At the PET-MAD-S 1.6 (machine-learned potential) level, Ra₂SrBr₆ in P-62m shows a stiffness matrix element C44 of 14.26 GPa, a Voigt-Reuss-Hill Poisson ratio ν_VRH of 0.324, a vL (polycrystal) of 2.919 km/s, an isotropic aggregate VS of 1.490 km/s and a θD from the mean sound velocity of 153.1 K.